Computed values

With MACE-MPA-0 (machine-learned potential), we obtain for the (001) surface plane of monoclinic GaNbSi2 (gallium niobium silicide) (space group P2_1, #4) (5.0 Å film) a surface formation energy of 0.82 J/m2. With DFT (r2SCAN), we obtain for the (100) surface of theta-Al2O3 (space group C2/m) (11.6 Å film) a surface formation energy of 0.80 J/m2. Experiment gives Al2O3 (phase not stated) a mean surface energy of 0.905 J/m² (face). With EAM (force field), we obtain for the (10-10) surface plane of rhombohedral AlCu intermetallic (space group R-3m, #166) (4.0 Å film) a surface formation energy of 1.42 J/m2. With PET-OMat-S (machine-learned potential), we obtain for the (001) surface plane of beta-Sn (11.1 Å film) a surface formation energy of 0.38 J/m2. Experimentally, Sn (I41/amd) has a mean surface energy of 0.685 J/m² (solid-vapour, at the melting point). With rigid-ion Morse (force field), we obtain for the (001) surface plane of manganosite (MnO) (8.9 Å film) (remark: not the ground state) a surface formation energy of 0.96 J/m2. Calculations on the (11-20) surface plane of rhombohedral Ga4AlP5 (gallium aluminum phosphide) (space group R3m, #160) (7.7 Å film) with DFT (PBEsol) yield a surface formation energy of 0.90 J/m2. Calculations on the (110) surface plane of cubic Li2ZnGe (lithium zinc germanide) (space group F-43m, #216) (8.6 Å film) with PET-MAD-S 1.6 (machine-learned potential) yield a surface formation energy of 0.73 J/m2. Calculations on the (11-20) surface of In2AlAs2Sb (space group P3m1) (4.3 Å film) with DFT (PBEsol) yield a surface formation energy of 0.42 J/m2. Calculations on the (001) surface plane of orthorhombic YSc2N3 (yttrium scandium nitride) (space group Cmcm, #63) (11.7 Å film) with DFT (r2SCAN) yield a surface formation energy of 1.13 J/m2. Calculations on the (100) surface plane of tetragonal BSbO4 (space group I-4, #82) (9.6 Å film) with rSCAN (remark: doubtful: it includes the strain energy of another functional's geometry) yield a surface formation energy of 1.27 J/m2. Calculations on the (100) surface plane of orthorhombic GaAlAs2 (gallium aluminum arsenide) (space group Pmn2_1, #31) (6.1 Å film) with DFT (PBE) yield a surface formation energy of 0.68 J/m2. With PET-OMAD-S (machine-learned potential), we obtain for the (110) surface plane of tetragonal WGeSi (space group I4mm, #107) (4.6 Å film) a surface formation energy of 1.94 J/m2.